Compound & Case & Method & Result \\
\hline
wurtzite Al₀.₇₅Sc₀.₂₅N doped with 2.08% B on the cation sites & cell relaxed to zero stress, single Al₃₅Sc₁₂BN₄₈ SQS, all units switched together via the layered hexagonal phase & DFT (PBEsol) & half of the polarisation reversal 2P_s along the c-axis 115.1 μC cm⁻² \\
wurtzite AlN with charge-compensating vacancies on 2.08% of cation sites and 2.08% of N sites & Al₄₇N₄₇ cell relaxed to zero stress, spatially uniform P reversal passing through the layered hexagonal configuration & r²SCAN+rVV10 & half of the polarisation reversal 2P_s along the c-axis 126.7 μC cm⁻²; mean distance moved by the anions relative to the cations 1.134 Å; effective charge per anion over the polarisation reversal path -2.98 e \\
wurtzite GaN doped with 16.7% B on the cation sites & Ga₄₀B₈N₄₈ SQS (one configuration), (0001) film strained biaxially by -2%, homogeneous +P to -P or reverse switching through the layered hexagonal structure & DFT (LDA) & half of the polarisation reversal 2P_s along the c-axis 153.1 μC cm⁻² \\
wurtzite Al₀.₇₅Sc₀.₂₅N doped with 2.08% Gd on the cation sites & cell relaxed to zero stress, single Al₃₅Sc₁₂GdN₄₈ SQS, all units switched together via the layered hexagonal phase & DFT (LDA) & half of the polarisation reversal 2P_s along the c-axis 115.9 μC cm⁻² \\